Pt(111) on fluorite-structured PbF₂(111) by r2SCAN+rVV10 (remark: this method failed a lab check: a work of adhesion's change between two substrates) -> interfacial cleavage energy 0.82 J/m², interfacial work of adhesion (bounded above by 2γ of the metal) 0.82 J/m², equilibrium wetting angle θ_eq 128 degrees
P4/nmm SrTiN2(001) on P-4m2 InGaAs2(001) [zincblende (100)] by r2SCAN+rVV10 -> work of separation (WoS) 0.87 J/m², shortest nearest-neighbor distance across the interface 1.88 Å, interfacial dipole shift -2.02 eV
I4̄2d CuInTe₂(110) deposited on I4̄2d AgAlTe₂(110) by r2SCAN+rVV10 -> interfacial separation energy per unit area 0.89 J/m², distance between the closest film and substrate atoms 2.60 Å, potential step due to the interface dipole -0.07 eV
I4/mcm Mo₂B(211) deposited on Pm3̄m SrZrO₃(100) by r2SCAN+rVV10 (remark: this method failed a lab check: work of separation) -> work of separation (WoS) 2.02 J/m²